Calculated properties

crystal & system & theory & remark & result \\
\hline
polar o-phase (Pca21) HfO2 (100) film with 6 layers of metal ions and vacuum on both sides & polar axis c, 1×2 cell, bare, doped with 1 La for Hf and 1 F for O per 51 Å² cell, dopants in the second cation layer & r²SCAN+rVV10 & not checked against measurements & smallest La-to-F distance r_min 2.36 Å; average change in bond vectors far from the dopants 0.02 Å \\
B1 magnesia & complex formed by a vacant Mg site and Ti incorporated on the Mg sublattice, charge +2, spin 1, about C2v symmetry, nucleus: Mg with 6 O at 2.00 to 2.24 Å, 2.24 Å from the atom with the most spin, mean of 2 alike & PBEsol on HSE06 geometries & HSE06, which gave the structure, may spread the hole too far; the isotropic part lacks core polarization & isotropic hyperfine constant a(²⁵Mg) 1.45 MHz; b(²⁵Mg) = (A∥ − a)/2 -0.24 MHz \\